crystal  symmetry  system  method  total magnetic moment of the cell with one extra Zn atom relative to the pristine cell [Bohr magnetons]
Cu5Ge2  Cmcm, orthorhombic  Zn_i defect  DFT-r2SCAN  0.00